DFT results

monoclinic Mg₄ZnCdO₆ in C2, uniaxially strained by +2% along [010]
functional: HSE06 hybrid DFT
distance from cadmium to the furthest atom in its first coordination sphere: 2.281 Å
mean transverse normal strain: -0.478 %

orthorhombic Cd₂LaNi in Cmcm, uniaxially strained by +1.5% along [010]
functional: r2SCAN meta-GGA
distance from cadmium to the furthest atom in its first coordination sphere: 3.397 Å
mean transverse normal strain: -0.432 %

orthorhombic ordered Mg₀.₅Cd₀.₅Se in Amm2
functional: HSE06 hybrid DFT
distance from cadmium to the furthest atom in its first coordination sphere: 2.781 Å